First-principles data

| formula | space group | system | functional | remark | result |
|---|---|---|---|---|---|
| monoclinic HfO2 | No. 14 | defect pair of fluorine substituting for oxygen and niobium substituting for hafnium, charge +1, spin 1/2, on the O site with 3 Hf at a mean 2.08 Å, about C1 symmetry, nucleus: Nb with 6 O at 1.99 to 2.21 Å and 1 F at 2.22 Å, part of the defect and with the most spin | HSE06 | - | N↑ − N↓ in the atom's Voronoi cell 0.788 electrons; Ns↑ − Ns↓ in the atom's PAW sphere 0.005 electrons; atomic p spin population ρp (PAW sphere) 0.007 electrons; Nd↑ − Nd↓ in the atom's PAW sphere 0.772 electrons |
| 4H-SiC | P63mc | Si on C's site next to Si on C's site, 4H polytype, charge +1, spin 1/2, on the hexagonal site of C and the hexagonal site of C, about Cs symmetry, nucleus: Si with 4 C at 1.86 to 1.89 Å, 3.75 Å from the atom with the most spin, mean of 2 alike | r2SCAN on HSE06 geometries | - | N↑ − N↓ in the atom's Voronoi cell 0.004 electrons |
| A-type La2O3 | - | defect pair of nitrogen substituting for oxygen and zirconium substituting for lanthanum, charge +3, spin 1/2, on the O site with 4 La at a mean 2.39 Å, about C1 symmetry, nucleus: La with 7 O at 2.32 to 2.75 Å and 1 N at 3.26 Å, 3.26 Å from the atom with the most spin | PBEsol on HSE06 geometries | - | N↑ − N↓ in the atom's Voronoi cell 0.009 electrons |
| diamond cubic Si | - | defect pair of a substitutional gold dopant and the lithium interstitial, charge 0, spin 1, about C3v symmetry, nucleus: Si with 4 Si at 2.35 to 2.36 Å, 3.84 Å from the atom with the most spin, mean of 6 alike | r2SCAN on HSE06 geometries | the ground state is unsure | N↑ − N↓ in the atom's Voronoi cell 0.034 electrons |
| ordered Hf0.5Zr0.5O2 | No. 7 | platinum substituting for hafnium, polar orthorhombic phase, Hf and Zr in alternate (001) planes, charge +1, spin 1/2, about C1 symmetry, nucleus: Pt with 6 O at 1.92 to 2.06 Å, part of the defect, 1.92 Å from the atom with the most spin | r2SCAN on HSE06 geometries | - | N↑ − N↓ in the atom's Voronoi cell 0.323 electrons |